We ran r²SCAN on Cd₃B₂Sn₃C₂ (P6̄m2, hexagonal) (biaxially strained by +1.6% in the (0001) plane) (remark: doubtful) and found that its density of states within about 0.2 eV of the Fermi level is 0.203 states/eV per atom.
When SnVS₂Se₂ (P6̄m2, hexagonal) is calculated with optB88-vdW, the density of states within about 0.2 eV of the Fermi level is 0.593 states/eV per atom.
When Fe₃Zn (Pm3̄m, cubic) is calculated with DFT-LDA, the density of states within about 0.2 eV of the Fermi level is 0.989 states/eV per atom, the mean Fermi velocity is 2.678 10⁵ m/s, the spin polarisation near the Fermi level is 26.34 %, the shear modulus (Hill average) is 73.15 GPa, the Young's modulus (Hill average) is 196.0 GPa and the elastic constant C11 is 239.4 GPa.
When a two-dimensional (2D) nanosheet of TaWSe₄ (+0.5% in-plane uniaxial strain perpendicular to the shortest lattice vector) is calculated with GGA-PBE, the density of states within about 0.2 eV of the Fermi level is 0.534 states/eV per atom, the energy relative to the unstrained cell is 0.206 meV/atom and the uniaxial stress, positive in tension is 0.448 N/m.